DFT results

As measured, Nb2O5 (phase not stated) has a band gap of 3.4 eV (n-type). DFT (r2SCAN) predicts that a Pb atom occupying a Nb lattice site (Pb_Nb) in B-Nb2O5 (C2/c, No. 15) (1 in 8) has a computed widest band gap in the vicinity of the Fermi level of 2.005 eV and a computed energy of the lowest unoccupied state relative to the highest occupied state of 0.659 eV.

r2SCAN50 predicts that SnGe2Si7 (Imm2, No. 44) has a computed widest band gap in the vicinity of the Fermi level of 2.819 eV and a computed energy of the lowest unoccupied state relative to the highest occupied state of 2.819 eV.

r2SCAN+rVV10 gives wolframite InTaO4 (P2/c) a computed widest band gap in the vicinity of the Fermi level of 4.290 eV and a computed energy of the lowest unoccupied state relative to the highest occupied state of 4.290 eV.

HSEsol gives ScCd3InO6 (R3m, No. 160) a computed widest band gap in the vicinity of the Fermi level of 1.629 eV and a computed energy of the lowest unoccupied state relative to the highest occupied state of 1.629 eV.

r2SCANh predicts that Sn substituting for Ge (site 4 of 8) in Ge8SSe6Te (P1) (1 in 24) (remark: doubtful: it relaxed to a cell whose proportions differ from the given one's by over 8%) has a computed widest band gap in the vicinity of the Fermi level of 0.663 eV and a computed energy of the lowest unoccupied state relative to the highest occupied state of 0.663 eV.

Experiment gives undoped AgGaO2 (α, delafossite, R-3m) a band gap of 2.38 eV. BLYP gives a Fe atom occupying a Ga lattice site (Fe_Ga) in α-AgGaO2 (R-3m, No. 166) (1 in 13) a computed widest band gap in the vicinity of the Fermi level of 0.483 eV and a computed energy of the lowest unoccupied state relative to the highest occupied state of 0.483 eV.

DFT-PBEsol gives neutral Zn on the Si site (Zn_Si) in Zn2SnSi2O8 (C2/m, No. 12) (26-atom cell) a computed widest band gap in the vicinity of the Fermi level of 2.097 eV and a computed energy of the lowest unoccupied state relative to the highest occupied state of 0.000 eV.

DFT (LDA) predicts that a neutral O-site vacancy (V_O) (site 1 of 2) in K2Zn3O4 (C2/c, No. 15) (36-atom cell) has a computed widest band gap in the vicinity of the Fermi level of 1.553 eV and a computed energy of the lowest unoccupied state relative to the highest occupied state of 1.553 eV.

Measurements on undoped ZrSiO4 (body-centred tetragonal, I41/amd) find a band gap of 6.5 eV (approximate). HSE12s gives a Re atom occupying a Zr lattice site (Re_Zr) in reidite (ZrSiO4) (1 in 8) (remark: doubtful) a computed widest band gap in the vicinity of the Fermi level of 3.289 eV.

hybrid DFT (HSE06) predicts that Cs2TaSI5 (I4mm, No. 107) has a computed widest band gap in the vicinity of the Fermi level of 1.853 eV and a computed energy of the lowest unoccupied state relative to the highest occupied state of 1.853 eV.

HSE06+D3(BJ) gives a neutral Ga-site vacancy (V_Ga) (site 1 of 4) in In4Ga4SeTe7 (Pm, No. 6) (32-atom cell) a computed widest band gap in the vicinity of the Fermi level of 0.783 eV and a computed energy of the lowest unoccupied state relative to the highest occupied state of 0.000 eV.

B3PW91 gives As substituting for O in delafossite CuInO2 (R-3m) (1 in 14) a computed widest band gap in the vicinity of the Fermi level of 1.040 eV, a computed energy of the lowest unoccupied state relative to the highest occupied state of 0.000 eV, a net magnetic moment of the simulation cell (spin only) of 1 Bohr magnetons and a max. atomic spin moment m_s of 0.230 Bohr magnetons.

CAM-B3LYP predicts that Li2SnGeS4 (Cm) has a computed widest band gap in the vicinity of the Fermi level of 5.341 eV and a computed energy of the lowest unoccupied state relative to the highest occupied state of 5.341 eV.

AM05 predicts that MgSnGe2O7 (C2, No. 5) has a computed widest band gap in the vicinity of the Fermi level of 2.900 eV and a computed energy of the lowest unoccupied state relative to the highest occupied state of 2.900 eV.

DFT (r2SCAN) predicts that a neutral S-site vacancy (V_S) (next to 1 Cd and 3 Zn) in Cd3Zn5S2Te6 (Cm, No. 8) (32-atom cell) has a computed widest band gap in the vicinity of the Fermi level of 1.173 eV and a computed energy of the lowest unoccupied state relative to the highest occupied state of 1.173 eV.

In experiments on undoped Ga0.25Al0.75As (alloy, F-43m), the band gap is 2.0 eV (300 K, indirect, Schottky barrier photoresponse). hybrid DFT (HSE06) gives a Hg atom occupying an Al lattice site (Hg_Al) (site 1 of 2) in GaAl3As4 (I-42m, No. 121) (1 in 12) a computed widest band gap in the vicinity of the Fermi level of 1.762 eV and a computed energy of the lowest unoccupied state relative to the highest occupied state of 0.000 eV.

hybrid DFT (HSE06) gives Li6CoO4 (P42/nmc, No. 137) a computed widest band gap in the vicinity of the Fermi level of 3.959 eV, a computed energy of the lowest unoccupied state relative to the highest occupied state of 3.959 eV and a max. atomic spin moment m_s of 2.561 Bohr magnetons.

hybrid DFT (HSE06) gives a Sr atom occupying an Y lattice site (Sr_Y) (site 1 of 2) in Y3Sc4N7 (R-3m, No. 166) (1 in 9) a computed widest band gap in the vicinity of the Fermi level of 0.934 eV and a computed energy of the lowest unoccupied state relative to the highest occupied state of 0.000 eV.

In the lab, undoped SiC (β (cubic, diamond-type), F-43m) shows a band gap of 2.2 eV. TASK predicts that a Fe atom occupying a Si lattice site (Fe_Si) in 3C-SiC (1 in 27) has a computed widest band gap in the vicinity of the Fermi level of 0.744 eV and a computed energy of the lowest unoccupied state relative to the highest occupied state of 0.744 eV.

hybrid DFT (HSE06) gives a neutral Au-on-Te antisite in CsAuTeSe2 (C2/c) (30-atom cell) a computed widest band gap in the vicinity of the Fermi level of 1.516 eV and a computed energy of the lowest unoccupied state relative to the highest occupied state of 0.000 eV.

hybrid DFT (HSE06) predicts that Cl substituting for Te (site 2 of 3) in HgZn5Se3Te3 (Cm) (1 in 9) has a computed widest band gap in the vicinity of the Fermi level of 1.288 eV and a computed energy of the lowest unoccupied state relative to the highest occupied state of 0.000 eV.

In the lab, undoped AlAs (F-43m) shows a band gap of 2.16 eV (approximate). DFT (r2SCAN) predicts that a neutral As-site vacancy (V_As) in AlAs (54-atom cell) (remark: doubtful: the moment doesn't fit the electron count, so bands are partly filled on this k-mesh) has a computed widest band gap in the vicinity of the Fermi level of 0.943 eV and a computed energy of the lowest unoccupied state relative to the highest occupied state of 0.000 eV.

DFT (r2SCAN) gives Fr2AgAuCl6 (I4/mmm, No. 139) a computed widest band gap in the vicinity of the Fermi level of 1.982 eV and a computed energy of the lowest unoccupied state relative to the highest occupied state of 0.772 eV.

DFT-PBEsol gives a neutral F vacancy in CrVP2O8F2 (P-1) (28-atom cell) (remark: doubtful) a computed widest band gap in the vicinity of the Fermi level of 0.951 eV.